## thermal ALD of rhodium on Rh(111) with [RhCl(PF3)2]2 as the precursor and NH3 as the co-reactant, doses: 10 Pa for 2 s then 100 Pa for 10 s, with 5 s purges
a mean-field microkinetic model on RPBE//rev-vdW-DF2 (worse than guessing on published processes) results
remark: this model missed its lab check; depends on steps whose barriers are unknown; unlimited, CVD-like growth from an endless supply of gas
net Rh gain per ALD cycle at a substrate temperature of 300 °C: 0.73 atoms/nm²
net Rh gain per ALD cycle at a substrate temperature of 400 °C: 10 atoms/nm²